formula, symmetry, system, functional, remark, result
Zn diffusion in bulk fcc Al, -, -, RPBE, the same calculation in r2SCAN missed its lab check, Zn_Al–V_Al pair migration barrier 0.57 eV
Ru replacing Al at the (112)[1-10] STGB in θ-CuAl2, -, "substitutional at the most open Al site, one solute per 0.83 nm²", r²SCAN, "not checked against measurements; a lower, rearranged form isn't counted", impurity segregation energy with respect to a substitutional lattice site in bulk CuAl2 (negative if bound) -0.53 eV
m-phase HfO2 (P21/c) with a titanium content of 6.25% of all cations, -, "epitaxially strained to the (001) plane of the polar phase at 0% biaxial strain, in its own lowest-energy orientation, single Hf30Ti2O64 SQS", r2SCAN+rVV10, -, ρ 9.962 g/cm³; effective polar phonon frequency 341 cm⁻¹
the reaction Nb(CH3)2* → Nb(CH3)* + CH3* on Si-terminated NbSi2(10-12), -, -, harmonic transition-state theory on RPBE//rev-vdW-DF2, -, "log10(k_rev/s⁻¹) at 300 °C, per site at unit coverages 6.2"
ZnGaInO4, "P2/m, #10", "P_{O}, ordered-cation cell, O site, neighbours 2 Ga + 2 Zn, d_avg = 2.03 Å, M = 0 μB (q = +1), M = 1 μB (q = 0), metastable at q = +1", HSE, one charge is never the lowest (negative U); such values missed their lab check, "E_rel (q = +1, from the q = 0 geometry) 1.44 eV"
the reaction Al(CH3)* → Al* + CH3* on Ru(10-15), -, -, rev-vdW-DF2, this method missed its lab check, E_a from the adsorbed reactant 0.13 eV
clean W(110) surface, -, "(cyclopentadienyl)tris(dimethylamido)hafnium adsorbed on a full inhibitor layer of diethyl sulfide (bound by Et2S → C2H5S* + C2H5*; 2.7 per nm²), 1.48 nm² periodic slab model", optB88-vdW//r2SCAN+rVV10, not checked against measurements, E_ads of the molecule (negative = bound) -0.94 eV
Ge, -, "S_{Ge}, charge q = 0, n_def = 1×10²⁰ cm⁻³", PBEsol (partly with r2SCAN force constants) + T-matrix and Boltzmann transport, "the same calculation in r2SCAN missed its lab check; rough, as its electronic state depends on the k-points; the host's gap nearly or wholly closes in this functional; the force constants are rough", κ_L reduction at room temperature 39 %; 1/κ_defective − 1/κ_pristine at room temperature 13 m K/kW
Ni2Ge, "P6_3/mmc, #194", cell and coordinates from the r²SCAN meta-GGA, r²SCAN, the lattice has imaginary phonons at 295 K in one or more functionals, Fermi velocity averaged over the Fermi surface 4.99 ×10⁵ m/s
reaction MgHCl(g) → MgCl(g) + H(g), -, -, CCSD(T)//ωB97X-D3(BJ), not checked against measurements, dissociation energy at 0 K 2.95 eV
N-decorated O vacancy near the interface of amorphous SiO2 on amorphous InGaZnO4 (interface model 2), -, "a-InGaZnO4 side of interface 2, d = 1.3 Å", HSE, one site in one model; the passivant doesn't stay bonded at the defect; this method missed its lab check, "isotropic N-14 hyperfine coupling constant of the atom with the largest spin density, charge state +4 17.0 MHz"
a-Si:H with 10 at.% H (H12Si108 model), -, "one NH3 molecule, most stable site in a single supercell, center 2.64 Å from the nearest unperturbed host atom, shortest guest–host distance d(H–H) = 1.87 Å", PBE0-D3(BJ) on r2SCAN+rVV10 geometries, not checked against measurements; a learned potential made the glass; bonds of the glass change; counted from a lower form of the glass, "solution energy E_sol (gas-phase reference, negative = bound) -1.46 eV"
solid Al(iPr-guan)2H, -, "molecular crystal, space group P21/c, 4 formula units per primitive cell", rev-vdW-DF2, -, ρ 1.108 g/cm³; lattice parameter along the unique axis 8.946 Å
single Li atom on freestanding pristine monolayer 1T-HfS2, -, -, HSE06+rVV10 on r2SCAN+rVV10 geometries, the same calculation in r2SCAN+rVV10 missed its lab check; may not be converged, "ΔE_TS for atom permeation, referenced to the gas-phase atom 1.22 eV"
near-interface Ga dangling bond with three N back-bonds at Al2O3/Al0.25Ga0.75N(0001), -, "0.9 Å into the Al0.25Ga0.75N from interface 1, the Ga face, (0001), of Al0.25Ga0.75N against Al2O3, total charge 0, reaction: Ga-H + H2O → Ga-OH + H2", r²SCAN, one path at one site in one model; the products have a lower arrangement; not checked against measurements, "energy of the reaction end point, taking the isolated charge-neutral passivated site plus H2O(g) as zero 0.38 eV"
SiO2 on the basal planes of 4H-SiC, -, C atom (bonded to 1 H at 1.08 Å and 3 Si at 1.86 to 1.87 Å; bonded to the added H; 0.8 Å into the 4H-SiC from the interface at the C face (000-1) of 4H-SiC) at interstitial H (charge 0; spin moment 1 μB; 0.3 Å into the amorphous SiO2 from the interface at the C face (000-1) of 4H-SiC) in a stack, HSE, one small model of the interface, ground-state C partial charge from intrinsic atomic orbitals -0.99 e
diamond cubic Si, Fd-3m, "interstitial N next to interstitial O, charge 0, spin 1/2, about Cs symmetry, nucleus: O with 2 Si at 1.64 to 1.66 Å, part of the defect, 2.87 Å from the atom with the most spin", DD-PBE0 on HSE06 geometries, this charge is never the stable one, ¹⁷O isotropic hyperfine coupling constant -13.5 MHz; ¹⁷O anisotropic HFCC A_aniso (A∥ = A_iso + 2A_aniso) -0.27 MHz; ¹⁷O nuclear quadrupole coupling e²Qq/h -4.82 MHz; spin-up minus spin-down electron count in the atom's Voronoi cell 0.014 electrons
homogeneous gas reaction in which NiCl2 and Si2H6 swap ligands to yield NiHCl and SiH3SiH2Cl, -, -, CCSD(T)//ωB97X-D3(BJ), "not checked against measurements; the saddle lies below the separated products; its basis overbinds saddles with such heavy atoms, so the barrier is probably too low", activation enthalpy at 298 K relative to the separated reactants on the triplet surface 30.9 kJ mol⁻¹
anatase TiO2:Te (3 Te_Ti per 8 f.u.), -, "one quasirandom arrangement, vanishing stress tensor, sp. gr. P1, ideal anatase crystal axes labeled so that a ≤ b", GGA-PBEsol, not checked against measurements; the anatase cell is partly reconstructed, "a 3.655 Å; b-axis length 3.836 Å; cell length c 11.150 Å; V/Z 38.47 Å3; largest deviation of α, β or γ from 90° 9.5 °"
Mo on Zr's site in amorphous ZrB2, -, mean over sites, r²SCAN, a learned potential made the glass, "Mo Bader charge 0.64 e; V_Bader(Mo) 15.5 Å3; magnetic moment of Mo 0.0 Bohr magnetons; d_min(Mo–X), X = any neighbouring atom 2.29 Å"
4H-SiC, P63mc, "Cr on C's site, on the 2a site with 4 Si neighbours at a mean 1.89 Å", r2SCAN with HSE06 band edges, this method missed its lab check on levels, ZPL energy for hole capture by the 0 charge state 2.14 eV; Franck–Condon relaxation energy on hole trapping by the 0 charge state 0.51 eV; mean energy of the phonons coupled to hole capture by a centre of charge 0 63 meV; Huang–Rhys factor (lower bound) for hole capture in the 0 charge state 8.1; classical barrier height E_b for nonradiative h⁺ capture at q = 0 1.29 eV; free-to-bound emission linewidth at room temperature (hole capture in charge state 0) 0.46 eV
amorphous HfO2 film surface with an areal OH density of 6.7/nm², -, "inhibitor layer of phenylphosphonic acid (bound by PhPO3H2 + OH* → PC6H5O3* + H* + H2O), 1.19 nm² periodic slab model", rev-vdW-DF2//r2SCAN+rVV10, r2SCAN+rVV10 missed its lab check on layers' densities and losses; one patch of a glass that a learned potential made; the first product reacted further, saturation coverage θ_sat (filled until no sites remain or further molecules gain over 1.0 eV less than the first) 3.3 molecules per nm²
SiI3OC(CH3)(CHC(CH3)(O))* → acac* + SiI3* on the Si-terminated CoSi2(111) surface, -, acac: acetylacetonate, RPBE//rev-vdW-DF2, "only an estimate, as no saddle converged", TS energy vs. gas-phase reactant 1.55 eV
Nb, "Im-3m, #229", H_{i} migration, PBEsol on rescaled r2SCAN geometries, the same calculation in r2SCAN missed its lab check on activation energies, 3D migration energy barrier E_m without zero-point correction 0.15 eV; 3D diffusion barrier with r2SCAN zero-point correction 0.11 eV